Relaxed structures from a DFT study of the aqueous cleavage of the Si-O bond of Si(OH)2F-OSi(OH)3 (a cluster model of SiO2) by HF2⁻; 1 further explicit water

They can include metastable forms and fragments. Learned potentials proposed many of the starting structures.

The reactants' complex (3 F, 8 H, 7 O and 2 Si atoms, charge -1, singlet), relaxed in B3LYP-D4 in a continuum of water:
20
pbc="F F F"
O -0.098 1.737 1.557
Si 1.213 1.228 0.733
O 1.245 1.689 -0.828
O 2.543 1.912 1.383
O 1.289 -0.407 0.819
Si 0.619 -1.852 0.538
O -0.773 -2.03 1.347
O 0.528 -2.163 -1.051
F 1.599 -2.977 1.129
F -2.722 0.41 -1.104
F -2.162 0.162 1.13
O -0.353 0.053 -2.32
H -0.929 1.205 1.454
H 0.691 1.168 -1.461
H 2.642 1.915 2.347
H -1.389 -1.249 1.328
H 0.207 -1.424 -1.631
H -2.486 0.301 -0.089
H -1.272 0.203 -1.994
H -0.391 0.119 -3.287

The products' complex (3 F, 8 H, 7 O and 2 Si atoms, charge -1, singlet), relaxed in B3LYP-D4 in a continuum of water:
20
pbc="F F F"
O -1.518 -0.505 1.757
Si -1.96 0.74 0.799
O -0.838 1.94 0.835
O -3.354 1.279 1.471
O -2.255 0.286 -0.741
Si 2.109 -0.897 0.241
O 1.003 -1.404 1.392
O 1.753 -0.788 -1.389
F 3.586 -0.401 0.749
F 1.532 0.699 0.436
F 2.709 -2.484 0.056
O -0.273 0.651 -2.5
H -0.595 -0.849 1.651
H 0.083 1.643 0.684
H -3.933 1.84 0.934
H 1.034 -2.356 1.571
H 1.958 -1.585 -1.899
H -1.534 0.437 -1.414
H 0.498 0.172 -2.107
H -0.005 1.582 -2.525

An intermediate (3 F, 8 H, 7 O and 2 Si atoms, charge -1, singlet), relaxed in B3LYP-D4 in a continuum of water:
20
pbc="F F F"
O 2.169 -0.89 -2.561
Si 1.222 -1.069 -1.238
O 2.209 -1.574 -0.02
O 0.125 -2.188 -1.678
O 0.5 0.332 -0.83
Si -0.37 0.915 0.465
O -1.993 0.492 0.57
O 0.41 1.853 1.638
F -0.738 2.352 -0.357
F -0.007 -0.493 1.404
F 0.749 4.278 1.797
O -2.33 -2.001 -0.574
H 2.987 -0.38 -2.471
H 1.822 -1.463 0.865
H -0.782 -2.152 -1.269
H -2.588 1.127 0.145
H 0.787 1.359 2.382
H 0.602 3.3 1.713
H -2.303 -1.135 -0.101
H -2.471 -2.663 0.119
